Computed values

Q: What does PET-OMat-S+D3(BJ) (machine-learned potential) give for Ca2NbN3 (C2/c)?
A: The G_VRH is 51.02 GPa, the Young's modulus (Voigt–Reuss–Hill average) is 134.5 GPa, the polycrystalline Poisson's ratio ν (Hill average) is 0.318, the polycrystalline longitudinal elastic wave velocity v_l is 7.008 km/s, the transverse acoustic velocity v_T in polycrystalline form is 3.619 km/s and the elastic-constant Debye temperature T_D is 486.1 K.